LAK gives PdPtSi2 (Pmc21, #26) (uniaxial strain ∥ [010]: -0.75%) a DOS near E_F (about ±0.2 eV) of 0.231 states/eV per atom.